Calculated properties

Q: What does r2SCAN+rVV10 give for trigonal RbY<sub>2</sub>AsTe<sub>2</sub> (P-3m1)?
A: The formation energy per atom is -1.7 eV atom⁻¹.

Q: What does r²SCAN give for interstitial C in Zr9Ta3Pd32Al14 (P4mm)?
A: The single-atom carbon binding energy in the host is 1.95 eV, the effective volume of one added carbon atom is 0.9 Å³ and the net spin moment change of the simulation cell after inserting one carbon atom is 0.00 Bohr magnetons.

Task: estimate the r2SCAN with spin-orbit coupling result for trigonal CaBe<sub>2</sub>As<sub>2</sub> (P-3m1).
Answer: Rashba character of the spin texture around the conduction band minimum in r²SCAN 0.00 % and ΔE<sub>valley</sub> (VBM, r2SCAN) 0.000 meV

Q: What does r²SCAN give for Sc2ZrGe3 (Cmcm)?
A: The formation energy per atom is -0.9 eV atom⁻¹.

Q: What does r2SCAN+rVV10 give for tetragonal Cs<sub>2</sub>SrNi<sub>4</sub>Ge<sub>4</sub> (I4/mmm)?
A: The ρ<sub>calc</sub> is 5.00 g/cm^3, the energy relative to competing phases is 85 meV per atom, the energy of cohesion is 3.90 eV atom⁻¹ and the electronic density of states at the Fermi level N(E<sub>F</sub>) is 0.64 per eV per atom.

Q: What does r2SCAN+rVV10 give for tetragonal NaCa<sub>11</sub>Sb<sub>6</sub> (P4/nmm)?
A: The bulk elastic modulus is 35 GPa.

Task: estimate the r²SCAN result for tetragonal ReOsAlSi<sub>2</sub> (I4mm).
Answer: magnetic moment 0.0 μB per atom

Q: What does GGA-PBEsol give for the (001) tetragonal Sc<sub>5</sub>Hf<sub>2</sub>Ta<sub>3</sub>Os<sub>10</sub> surface (I4/mmm)?
A: The γ<sub>surf</sub> is 3.2 J m⁻².

Q: What does HSE give for monoclinic Li<sub>32</sub>ScHf<sub>15</sub>N<sub>31</sub> (Cm)?
A: The calculated SOC-corrected band gap is 1.88 eV.

Task: estimate the r²SCAN result for WRe2Co (Cmcm) (remark: the magnetic order is undecided).
Answer: magnetic moment 0.2 μB per atom

Task: estimate the r²SCAN result for Sr2MgTaO5F (Cm).
Answer: ρ<sub>calc</sub> 6.20 g/cm^3, energy relative to competing phases 53 meV per atom and energy of cohesion 6.19 eV atom⁻¹

Q: What does r²SCAN give for the (001) tetragonal La<sub>2</sub>NiRuGe<sub>2</sub> surface (P-4m2)?
A: The vacuum work function is 2.0 eV.

Task: estimate the r2SCAN+rVV10 result for hexagonal H<sub>2</sub>SiCO (P-62m).
Answer: magnetic moment 0.0 μB per atom

Q: What does r²SCAN give for the (101) surface of Sr2FeWO6 (P21/c) (remark: perhaps lowered by a distortion)?
A: The γ<sub>surf</sub> is 1.1 J m⁻².

Q: What does DD-r2SCANH with spin-orbit coupling give for triclinic Sb<sub>2</sub>Si<sub>2</sub>O<sub>7</sub> (P-1)?
A: The E<sub>g</sub>^dir − E<sub>g</sub> (DD-r2SCANH) is 0.11 eV.

Task: estimate the r2SCAN+rVV10 result for a neutral Zn vacancy (V<sub>Zn</sub>) in hexagonal KZnHTe (P6<sub>3</sub>mc) (Zn-rich limit).
Answer: formation enthalpy 1.6 eV

Q: What does r²SCAN give for monoclinic magnesium metagermanate (MgGeO<sub>3</sub>) (C2/m)?
A: The magnetic moment is 0.0 μB per atom.

Q: What does r²SCAN give for SrLaZnTaO6 (P21)?
A: The bulk elastic modulus is 155 GPa.

Q: What does r2SCAN+U, with faces that a learned potential relaxed and DFT didn't give for CsFeTi2O6 (Immm)?
A: The 5 nm particle formation energy from slabs optimized with a machine learning potential rather than DFT is -2.639 eV atom⁻¹.

Task: estimate the G0W0@r2SCAN, before the exciton result for Li2La8Si6O24(O2) (P-3).
Answer: calculated fundamental gap from G0W0 without electron–hole interaction 5.86 eV

Q: What does r2SCAN0 give for monoclinic MnAl<sub>7</sub>Nb<sub>7</sub>WO<sub>32</sub> (Pm)?
A: The average volume per atom is 12 Å³/atom.

Task: estimate the r2SCAN+rVV10 result for tetragonal KPtGa<sub>4</sub>Ge<sub>2</sub> (P4/mmm).
Answer: energy relative to competing phases 40 meV per atom and electronic density of states at the Fermi level N(E<sub>F</sub>) 0.26 per eV per atom

Q: What does r²SCAN give for monoclinic W<sub>3</sub>MnIr<sub>4</sub> (P2/m)?
A: The average volume per atom is 15 Å³/atom.

Task: estimate the r2SCAN+rVV10 result for hexagonal Ba<sub>3</sub>VSe<sub>5</sub> (P6<sub>3</sub>/mcm).
Answer: ρ<sub>calc</sub> 5.74 g/cm^3, energy relative to competing phases 14 meV per atom and energy of cohesion 4.67 eV atom⁻¹